crystal  case  method  remark  IR intensity per cell summed over both in-plane directions [km/mol]
otherwise H-terminated Si(001)-2×1  band of the Ge-Si stretch of SiH3 bonded to Ge (one mode per cell) at the reacting site after the step SiH4(g) → SiH3* + H* (at the two atoms of one dimer (bare Ge and bare Ge)), simulation cell of 2.4 nm²  PBEsol  not checked against measurements; the product may have lower forms; rough, from few k-points  0.0